{"compound": "Ni2AuZn", "space_group": "P4/mmm, #123", "method": "HISS", "remark": "doubtful: the cell isn't fully relaxed", "magnetic moment per atom [μB per atom]": 0.49}